DFT results

r2SCAN+rVV10 run on BaO₄Pb₃ in P6̄2c finished: calculated E_g = 2.38 eV
SevenNet-l3i5 (machine-learned potential) run on AuMn₅ in P6̄2m (remark: without LO-TO splitting) finished: highest phonon wavenumber at q = 0 (without LO–TO splitting) = 176 cm^-1
r2SCAN run on Lu₃OTi in P4/mmm, in the Gd₃TiO lattice finished: mean density of states in a window of roughly ±0.4 eV centred on E_F = 0.779 states/eV per atom, spin polarisation near the Fermi level = -24.20 %, largest atomic spin magnetic moment = 1.354 Bohr magnetons
r2SCAN run on Al₃GaInP₅ in R3m, ε_biax = +1.2% in the (0001) plane finished: calculated lowest direct bandgap = 1.633 eV
PBEsol run on AsIn in P6₃/mmc finished: compression modulus = 71 GPa [lab value: AsIn (F-43m): bulk modulus 58 GPa (300 K)]
HSE06+D3 run on As₂SSe₂ in R3̄m, uniaxially strained by +2.4% along [112̄0] finished: c-axis lattice parameter = 27.61 Å, density = 5.106 g/cm³, mean nearest-neighbor separation = 2.598 Å, minimum first-shell distance around Se = 2.576 Å, longest Se–X distance (X = first-shell neighbor) = 2.600 Å, average strain perpendicular to the loading direction = -0.668 %
r2SCAN run on Zn2LaBiO6 in R-3, +3.6% shear strain between [11-20] and [1-100] finished: calculated lowest direct bandgap = 2.136 eV
LDA run on CrSn₂ in Fddd finished: mean density of states in a window of roughly ±0.4 eV centred on E_F = 0.876 states/eV per atom
PBEsol run on Cd2Be2SSe3 in P3m1 finished: m_h* (harmonic average over directions) = 0.363 m₀, G_H = 22.80 GPa, modulus of elasticity (Hill average) = 61.01 GPa, c11 = 88.24 GPa, c12 = 42.03 GPa
rSCAN run on Pb₄Se₇TeZn₄ in P3m1 (remark: doubtful: the gap is so narrow that the bands may be crossed or inverted) finished: calculated E_g = 0.12 eV
HSE06 run on Co₃FeIn₄Ti₈ in P1, at 4 GPa finished: volume = 16.1 A^3/atom
HSE06 run on Ag₃BGa₂O₁₂Zn₆ in I222 finished: calculated lowest direct bandgap = 1.680 eV
r2SCAN run on BaCaZrTiO6 in P4mm, on the lattice of BaPbZrTiO6 finished: mean nearest-neighbor separation = 2.102 Å, ⟨d_NN⟩ (Ca site, 8-fold coordination) = 2.686 Å
LDA run on BaO₈V₅ in P4/m (remark: doubtful: it includes the strain energy of another functional's geometry) finished: formation energy per atom = -2.77 eV per atom
SCAN run on PTa in I4₁md, ε_biax = -1.5% in the (100) plane finished: power reflection coefficient at 589 nm = 48.45 %, optical constant n at 589 nm = 4.298, 589 nm extinction coefficient = 2.298, optical constant n at 193 nm = 2.737, 193 nm extinction coefficient = 2.543
r2SCAN run on SnNi3 in I4/mmm finished: density = 9.707 g/cm³, mean nearest-neighbor separation = 2.588 Å, a-axis lattice constant = 3.732 Å, c-axis lattice parameter = 14.48 Å, ⟨d_NN⟩ (Sn site, 12-fold coordination) = 2.613 Å
HSE06+D3(BJ) run on C₄H₉NO₄Se in Pc, ε_biax = +0.8% in the (001) plane finished: calculated E_g = 5.12 eV
rSCAN run on ZrNbVN3 in Imm2, -1.6% biaxial strain in the (001) plane finished: net magnetization = 0.26 μ_B/atom
SG4 run on LiRuSiV in F4̄3m finished: formation energy per atom = -0.53 eV per atom
PBEsol run on CaGa₂MgMn in P4/mmm finished: net magnetization = 0.12 μ_B/atom
HSE06 run on ClO₄Sb₂Sc in P4/mmm finished: calculated E_g = 1.90 eV
LDA run on B₂CaSe₆Sr₂ in C2/m finished: m_h* (harmonic average over directions) = 0.536 m₀
r2SCAN run on CMo in P6₃/mmc finished: mean density of states in a window of roughly ±0.4 eV centred on E_F = 0.355 states/eV per atom, G_H = 222.6 GPa, modulus of elasticity (Hill average) = 552.0 GPa, Poisson's ratio (Voigt–Reuss–Hill average) = 0.240, v_L (polycrystal) = 8.712 km/s, transverse acoustic velocity v_T in polycrystalline form = 5.094 km/s [lab value: CMo (hexagonal): Poisson's ratio 0.204]
PBEsol run on Ru₄SiV₂Zn in P4/nmm finished: volume = 12.8 A^3/atom
MACE-MPA-0 (machine-learned potential) run on AsLa₄Sb₃Sc₄ in Amm2 finished: formation energy per atom = -0.71 eV per atom
r2SCAN run on AlSc₅ in P6̄2m finished: mean density of states in a window of roughly ±0.2 eV centred on E_F = 1.560 states/eV per atom
PBEsol run on F₆Rb₂Re in P3̄m1, in the K₂ReF₆ lattice finished: c44 = 24.92 GPa, largest atomic spin magnetic moment = 2.315 Bohr magnetons, Poisson's ratio (Voigt–Reuss–Hill average) = 0.310, v_L (polycrystal) = 3.632 km/s, transverse acoustic velocity v_T in polycrystalline form = 1.905 km/s, Debye temperature Θ_D from the average sound velocity = 257.6 K
r2SCAN run on C₁₀H₁₂O₈ in P1̄, at 2 GPa finished: calculated lowest direct bandgap = 3.264 eV
HSE06 run on C₂KRb in Pmmn finished: a-axis lattice constant = 4.725 Å, cell parameter along the b axis = 5.722 Å, c-axis lattice parameter = 7.831 Å, density = 2.331 g/cm³, mean nearest-neighbor separation = 2.157 Å
CHGNet 0.3.0 (machine-learned potential) run on Ta3In2 in R-3m, at 2 GPa finished: volume = 19.3 A^3/atom
MACE-MPA-0 (machine-learned potential) run on Sc8VCu2 in C2/m finished: compression modulus = 67 GPa
PBEsol run on Al₃Fe₅ in Cmmm, uniaxially strained by +1.5% along [001] finished: net magnetization = 0.43 μ_B/atom